* HfO2:(Ta,N) in the polar Pca2₁ phase, 6.25% cation-site Ta and 3.12% anion-site N, σ = 0, Hf30Ta2O62N2 SQS (one configuration), homogeneous P reversal through Pbcm, O anions traversing the metal planes: LDA (remark: not checked against measurements) ferroelectric switching barrier 164.7 meV per formula unit, E_reversed − E_initial (dopants fixed in place) 3.7 meV per formula unit, spontaneous polarisation along c, taken as half the switched charge 67.3 μC cm⁻²
* amorphous Al2O3 surface bearing 7.2 OH groups per nm², reaction O-[C4H12NSi]* + HfCl4 → O-HfCl3* + [C4H12NSi]Cl at a full inhibitor layer of bis(dimethylamino)dimethylsilane (bound by SiMe2(NMe2)2 + H* → SiC4H12N* + C2H7N; 1.8 per nm²), less one molecule per cell,, surface cell area 1.11 nm², p = 10 Pa: transition-state theory on r²SCAN+rVV10 (remark: not checked against measurements; an unconfirmed saddle; one patch of a glass that a learned potential made; the slab has a lower form; with estimated vibrations) log10(ν / s⁻¹) of the reaction out of the adsorbed state at 250 °C 13.1, log k (base 10, k in s⁻¹) for the surface reaction from the adsorbed state at 250 °C -13.1